When a random alloy of Cd0.107Mg0.893SiAs2 (space group I-42d) is calculated with DFT (r2SCAN), the ΔH_mix is -0.2 meV/atom, the solid-solution interaction parameter W is -0.010 eV per shared site, the crystal density is 3.75 g/cm3 and the unit-cell volume increase over the Vegard value is 0.0 %. We ran DFT (r2SCAN) on the (001) surface of ZnMg6CuO8 (space group P4/mmm) (top layer MgZnO2, then Mg2O2 and, on the other side, top layer Mg2O2, then CuMgO2) and found that its avg. surface energy γ_s is 1.02 J/m^2 and its mean surface stress (f_xx + f_yy)/2 (tension positive) is 3.7 N/m. We ran hybrid DFT (HSE06) on a Zn self-interstitial in B4 zinc oxide (remark: shallow levels aren't counted) and found that its equilibrium charge state over the whole gap is 2 e. We ran r2SCAN+rVV10 with HSE06 band edges on Cd on the Se site in ordered Mg0.5Cd0.5Se (space group P3m1) (1a site at (0, 0, 0.63)) and found that its unpaired-electron count n_unp at a net charge of +2 is 0.00, its unpaired-electron count n_unp at a net charge of +1 is 1 and its unpaired-electron count n_unp at a net charge of 0 is 0.00.